Calculated properties

We ran HSE06+D3(BJ) on Zr₄S₂Se₅Te (space group P3m1) (-1.5% isotropic strain within the (0001) plane) and found that its N(E) within ~0.4 eV of EF is 0.142 states/eV per atom.
When Co6CdHg2Si3 (space group Cmmm) is calculated with HISS (remark: doubtful: a missing or small moment may come from starting with too little spin, or none), the N(E) within ~0.4 eV of EF is 0.317 states/eV per atom.
When GaAlIn₂Pd₁₂ (space group I4/mmm) is calculated with DFT (r2SCAN), the N(E) within ~0.4 eV of EF is 0.711 states/eV per atom.
We ran hybrid DFT (HSE06) on Ga₂AlCu₃Te₆ (space group P31m) and found that its N(E) within ~0.4 eV of EF is 0.084 states/eV per atom.